When an O atom (neighbours Ga at 1.89 Å (which has 4 O), In at 2.12 Å (6 O), Zn at 2.17 Å (4 O), In at 2.19 Å (5 O); 2.78 Å from the defect) at an O vacancy (charge 0; the missing O was bonded to 1 In, 1 Ga and 2 Zn; nearest metals In at 1.7 Å, Zn at 1.9 Å, Zn at 2.1 Å, Ga at 2.6 Å and In at 3.3 Å) in amorphous InGaZnO4 is calculated with LAK with a full core hole on r2SCAN geometries (remark: such values missed their lab check; a learned potential made the glass), the O K-edge XAS onset shift vs. the same atom in the defect-free structure is -0.17 eV and the O K-edge absorption centroid shift relative to the same atom without the defect is -0.05 eV.